Computed values

formula & symmetry & system & method & E$_{surf}$ [J/m²] \\
\hline
Ni$_{3}$Nb$_{2}$Si Laves phase(20$\bar{2}$3) surface & - & - & DFT-r2SCAN & 2.66 \\
ZnNiY(10$\bar{1}$0) surface & #189 & no spin & DFT-r2SCAN & 1.38 \\
rhombohedral Dy2PdZn16 & R3m & (01-11) slab & DFT-r2SCAN & 1.28 \\
Ag8Cd3ZrGe4Te12Se4 & Cm & (100) surface & r2SCAN+rVV10 & 0.35 \\